First-principles data

[r²SCAN] TiOsGe (Ima2): mass density = 11.49 g/cc, energy above the lowest-energy combination of other phases = -39 meV atom⁻¹, energy of cohesion = 6.14 eV atom⁻¹, DOS at E_F = 0.27 per eV per atom
[GLLB-SC] rhombohedral SnPbCa2Te4 (R-3m): computed GLLB-SC direct–fundamental gap difference = 0.00 eV
[r²SCAN+rVV10] rhombohedral SrBaNI (R-3m): net magnetic moment μ = 0.00 μB per atom
[optB86b-vdW] monoclinic Ge3Se4 (C2/m): net magnetic moment μ = 0.00 μB per atom
[a test of r²SCAN+U's magnetic order (no splitting calculated)] triclinic Cu2MgP2O8 (P1) (remark: not an altermagnet): HSE06 mean altermagnetic band splitting = 0.000 eV
[r²SCANh] orthorhombic Ca3SrO4 (Cmmm): average volume per atom = 14.6 Å3/atom
[r²SCAN] α-tin: mass density = 5.57 g/cc, energy above the lowest-energy combination of other phases = 0 meV atom⁻¹, energy of cohesion = 3.26 eV atom⁻¹, DOS at E_F = 0.01 per eV per atom [observed: density 5.75 g/cm³ (grey tin, 293 K), cohesive energy 72.2 kcal/mol (α (grey tin), heat of sublimation)]
[r²SCAN+rVV10] rhombohedral Sr4N2IBr (R-3m): mass density = 4.79 g/cc, energy above the lowest-energy combination of other phases = 2 meV atom⁻¹, energy of cohesion = 3.99 eV atom⁻¹
[HSE06] orthorhombic Ag3SrF6 (Cmmm): computed min. direct gap = 2.10 eV, computed band gap including spin-orbit coupling = 2.07 eV, mass density = 4.97 g/cc, energy above the lowest-energy combination of other phases = 28 meV atom⁻¹
[PBEsol+DMFT at 600 K, paramagnetic] CoFe3(PO4)4 (Pm): largest instantaneous local magnetic moment along one axis from DMFT = 4.77 μ_B, largest long-lived local moment along one axis in paramagnetic DMFT = 4.74 μ_B, paramagnetic bandgap E_g calculated with DMFT = 4.2 eV
[HSE06] double perovskite CaBa2TeO6: computed min. direct gap = 5.22 eV
[r²SCAN] trigonal ZnAgLaAs2 (P3m1): ε_∞ (r2SCAN) = 16.54